Crystal & Symmetry & System & experiment & Functional & Remark & Result \\
\hline
GeSi2O6 & C2 & +1% uniaxial strain along [100] & - & PET-OMat-S (machine-learned potential) & - & minimum optical phonon frequency ω_min at the Γ point (imaginary modes negative) 113.9 cm-1 \\
Zn₂MgO₃ & No. 8 & uniaxial strain ε = +0.8% along [100] & - & rigid-ion Morse (force field) & - & cell volume per atom 12 Å3/atom \\
monteponite (cadmium monoxide) & - & - & Debye temperature = 415 K (cubic) & PBE+D3 & - & longitudinal wave speed cL in a polycrystal 4.826 km/s; transverse wave speed cT in a polycrystalline solid 2.364 km/s; Debye temperature ΘD from the average sound velocity 331.9 K \\
AgKTa2S6 & Cmmm & - & - & PBEsol & - & cell volume per atom 21 Å3/atom \\
tetragonal lanthanum carbide & No. 139 & - & - & r2SCAN & - & mean density of states in a window of roughly ±0.2 eV centred on EF 0.322 states/eV per atom; mean Fermi speed 7.556 10⁵ m/s \\
gray elemental selenium & - & uniaxial ε_[11-20] = +2%, ε⊥ = 0 & unstrained Se (trigonal, P3121): hole mass = 1.4 m_e (density-of-states) & PBE+D3(BJ) & doubtful: it relaxed to a cell whose proportions differ from the given one's by over 8% & hole effective mass (harmonic mean over directions) 0.238 m₀; strain-induced change in total energy 0.859 meV atom⁻¹; applied uniaxial stress (σ > 0 for tension) 0.624 GPa \\
AuInO2 & R-3m & -2% uniaxial strain along [11-20] & - & PBEsol & - & computed bandgap 0.0 eV \\
SnGe₂Te₃ & No. 12 & - & - & r2SCAN & doubtful: it includes the strain energy of another functional's geometry & ΔEf -0.1 eV/atom \\
Hf2VC3 & P-3m1 & - & - & PBEsol & - & cell volume per atom 11 Å3/atom \\
ordered Sc₀.₅Al₀.₅N & No. 156 & under biaxial strain of -1.5% in the (0001) plane & - & PBE & without LO-TO splitting & highest-frequency Γ mode without LO–TO splitting 668 cm-1 \\
SnGeO3 & C2/m & -0.75% biaxial strain in the (001) plane & - & r2SCAN+rVV10 & - & hole effective mass (harmonic mean over directions) 0.378 m₀; strain-induced change in total energy 0.876 meV atom⁻¹; avg. in-plane stress (+ = tension) -1.219 GPa \\
ordered Ge₀.₉Si₀.₁ & No. 160 & - & - & PW91 & doubtful & conduction-band effective mass 0.12 m₀ \\